Calculations on an N vacancy with added 2 H near the interface of Si3N4 on the polar faces of GaN (1.4 Å into the GaN from interface 1, the Ga face, (0001), of GaN against Si3N4) with DFT-r2SCAN (remark: one site in one model; the passivant doesn't stay bonded at the defect; its depth differs with its charge; this method missed its lab check) yield a N-H bond length (charge state +3) of 1.027 Å, a harmonic N-H stretch wavenumber (charge state +3) of 3345 cm-1, an anharmonic N-H stretch wavenumber (charge state +3) of 3181 cm-1, a harmonic N-D stretch wavenumber (charge state +3) of 2444 cm-1 and an anharmonic N-D stretch wavenumber (charge state +3) of 2356 cm-1.